1. Sr2CdSi (Amm2): PET-OMAD-S (machine-learned potential) average volume per atom 30.4 Å3/atom
2. Cd<sub>4</sub>Ir (Ccce): r2SCAN electronic density of states near the Fermi level (within about 0.4 eV) 0.420 states/eV per atom
3. PdTiGe (Pnma): mBEEF (remark: doubtful: the average over energy may be far from the value at the Fermi level itself, and can even change the other way) electronic density of states near the Fermi level (within about 0.4 eV) 0.419 states/eV per atom
4. GeScBiS<sub>2</sub>Te<sub>2</sub> (Imm2), 1 + 1 superlattice: r2SCAN mean interatomic distance between bismuth and its 6 nearest neighbouring atoms 2.968 Å